Q: What does r2SCAN+rVV10 give for Rb₂SiAs₂ (Ibam, No. 72) (at 300 kelvin)?
A: The cubic forces at classical thermal displacements percent of harmonic is 21, the four phonon percent of heat carrying phonons scattering is 9 and the tunnelling percent of conductivity is 7.

Q: What does r2SCAN meta-GGA give for Li₂WO₃(TeO₃) (P2₁/c, No. 14) (at 300 kelvin)?
A: The cubic forces at classical thermal displacements percent of harmonic is 15, the four phonon percent of heat carrying phonons scattering is 10 and the tunnelling percent of conductivity is 22.

Task: estimate the r2SCAN+U result for Sr4CrMoO8 (C2/m) (at 600 K).
Answer: cubic forces at classical thermal displacements percent of harmonic 21, four phonon percent of heat carrying phonons scattering 16 and tunnelling percent of conductivity 20

Task: estimate the r2SCAN meta-GGA result for 2-MnP4 (P-1) (at 600 K).
Answer: cubic forces at classical thermal displacements percent of harmonic 16, four phonon percent of heat carrying phonons scattering 7 and tunnelling percent of conductivity 1